First-principles data

fluorinated bixbyite In₂O₃(111) with 3.4 F/nm², reaction In* + 3 F* + 3 iPrOH(g) → In vacancy + In(OiPr)3(g) + 3 HF(g) at a top In atom (originally bonded to 3 O and 3 F), 1.78 nm² surface cell
functional: ωB97M-V//r2SCAN+rVV10
remark: r2SCAN+rVV10 missed its lab check on which materials etch
energy change of the overall reaction per etched atom: 7.48 eV